1. Ti (P6/mmm), +0.75% uniaxial strain along [0001]: DFT-r2SCAN lowest zone-centre optic mode frequency (negative when imaginary) 149.7 1/cm
2. HfO$_{10}$Ta$_2$W (P4), on the lattice of HfV2WO10: r2SCAN0 calculated bandgap energy 4.26 eV
3. BTeTi$_2$ (R$\bar{3}$m), on the lattice of Hf2BTe: PBEsol+DMFT maximum PM-phase persistent d-shell moment 0.158 μB, largest instantaneous d-electron local moment 1.586 μB, mass enhancement factor 1.185
4. Cs2Sr2AsSb (P4mm): DFT (LDA) calculated bandgap energy 0.89 eV
5. Ir$_5$RhSi$_4$ (C2/m): DFT-r2SCAN (remark: without LO-TO splitting) highest optical phonon frequency at Γ 466 1/cm
6. CsF$_5$Pb$_2$ (I4/mmm), -1.6% uniaxial strain along [100]: DFT-PBEsol strain energy 1.160 meV/atom, applied uniaxial stress (σ > 0 for tension) -1.193 GPa
7. Mg$_3$O$_4$V (Cmmm): r2SCAN-L (remark: not the ground state) magnetic moment 0.38 Bohr magnetons per atom
8. AgSnZn (P6$_3$mc): DFT-PBEsol lowest zone-centre optic mode frequency (negative when imaginary) -27.17 1/cm
9. B2 RuTi: GW (G₀W₀@PBEsol) mean density of states in a window of roughly ±0.2 eV centred on E$_F$ 0.191 states/eV per atom, mean magnitude of the group velocity on the Fermi surface 7.272 10⁵ m/s
10. CoNi$_2$Pt$_2$ (I4mm): DFT-PBEsol (remark: without LO-TO splitting) highest optical phonon frequency at Γ 259 1/cm
11. LaAlTa2O8 (P2/m): DFT-r2SCAN (remark: doubtful) m$_e$* 1.03 m₀
12. half-Heusler BiHfRh: DFT-PBEsol m$_e$* 0.12 m₀
13. LaYRhPd (Amm2), on the lattice of LaYRhNi: DFT-r2SCAN mean density of states in a window of roughly ±0.2 eV centred on E$_F$ 0.550 states/eV per atom, mean magnitude of the group velocity on the Fermi surface 4.963 10⁵ m/s, direction-averaged ω$_p$ 4.385 eV, (ρλ)_avg over directions 14.40 10⁻¹⁶ Ω m²
14. chalcopyrite CdGeP2 (I-42d), -3% biaxial strain in the (110) plane, other dimensions held: HISS calculated direct gap E$_g$,dir 1.982 eV, strain energy 25.80 meV/atom, average in-plane stress (σ$_{xx}$ + σ$_{yy}$)/2 (tensile > 0) -6.623 GPa; vs experiment: CdGeP2 (chalcopyrite, I-42d): band gap = 1.72 eV (300 K, direct, undoped)
15. CaSnZn (P4/nmm): DFT-PBEsol c$_{33}$ 81.54 GPa, c$_{44}$ 23.01 GPa, direction-averaged ω$_p$ 2.787 eV, ab-plane unscreened plasma frequency 3.189 eV, free-carrier plasma energy in the c direction 1.723 eV, (ρλ)_avg over directions 35.48 10⁻¹⁶ Ω m²
16. RhTi$_2$Zr (P4/mmm): vdW-DF3-opt2 lowest zone-centre optic mode frequency (negative when imaginary) 127.5 1/cm
17. AlSbTeZn (R3m): AFQMC E$_{coh}$ 2.965 eV/atom
18. Mn2P (I4/mcm): DFT-HSE06 mean density of states in a window of roughly ±0.2 eV centred on E$_F$ 0.642 states/eV per atom
19. Au$_2$MgZn (P4/mmm): DFT-HSE06 calculated bandgap energy 0.00 eV
20. zinc oxide (F$\bar{4}$3m): DFT-HSE06 calculated direct gap E$_g$,dir 2.386 eV; vs experiment: band gap = 3.27 eV (zinc blende)
21. Zr2SnN (P63/mmc): DFT-r2SCAN intrinsic resistivity at 300 K 20.3 μΩ cm
22. Hf3ZrNb2N6 (P-6m2): MACE-MPA-0 (machine-learned potential) B$_0$ 298 GPa
23. SnPbGe4 (Imm2), +4.5% shear strain between [010] and [100]: DFT-HSE06 calculated bandgap energy 0.00 eV
24. Nb$_4$STe (Imma): HSE12s (remark: doubtful: it includes the strain energy of another functional's geometry) mixing energy relative to Nb$_2$Te and Nb$_2$S in the P4/nmm structure -11.28 meV/atom